First-principles data

Task: estimate the r²SCAN result for monoclinic Y₅NiS₄ (C2/m, monoclinic).
Answer: enthalpy of formation -1.9 eV/atom

Q: What does r²SCAN+rVV10 give for CsBa2US5 (Immm)?
A: The enthalpy of formation is -2.0 eV/atom.

Task: estimate the r²SCAN+rVV10 result for orthorhombic Cs₅P₂Br₂ (Cmce, orthorhombic).
Answer: enthalpy of formation -1.2 eV/atom

Q: What does r²SCAN give for CeFe2Si2 (I4/mmm)?
A: The enthalpy of formation is -0.5 eV/atom.

Task: estimate the r²SCAN result for Sc2Ge (P4/nmm).
Answer: enthalpy of formation -0.8 eV/atom

Task: estimate the r²SCAN result for CoGa5 (I4/mcm).
Answer: enthalpy of formation -0.1 eV/atom

Task: estimate the r²SCAN+rVV10 result for orthorhombic Ba₂AgTe (Cmcm, orthorhombic).
Answer: enthalpy of formation -1.1 eV/atom

Task: estimate the r²SCAN result for SrPt3Ge (P4/nmm).
Answer: enthalpy of formation -0.8 eV/atom

Q: What does r²SCAN give for monoclinic Pr₁₄C₁₄Cl₉ (Pc, monoclinic)?
A: The enthalpy of formation is -1.2 eV/atom.

Task: estimate the r²SCAN result for monoclinic Pd₂Ag₅ (C2/c, monoclinic).
Answer: enthalpy of formation -0.1 eV/atom

Task: estimate the r²SCAN result for tetragonal SrPd₄Sn₂ (I4/mcm, tetragonal).
Answer: enthalpy of formation -0.7 eV/atom

Task: estimate the r²SCAN result for tetragonal La₂Cu₄AuSn₃ (P4̄m2, tetragonal).
Answer: enthalpy of formation -0.5 eV/atom

Q: What does r²SCAN give for rhombohedral Sr₃Rh₇B₂ (R3̄m, rhombohedral)?
A: The enthalpy of formation is -0.4 eV/atom.

Task: estimate the r²SCAN result for cubic Cu₃FeSe₄ (P4̄3m, cubic).
Answer: enthalpy of formation -0.3 eV/atom

Task: estimate the r²SCAN+rVV10 result for orthorhombic RbMnPaS₃ (Cmcm, orthorhombic).
Answer: enthalpy of formation -1.6 eV/atom

Q: What does r²SCAN give for tetragonal Ni₃Ir (I4/mmm, tetragonal)?
A: The enthalpy of formation is 0.0 eV/atom.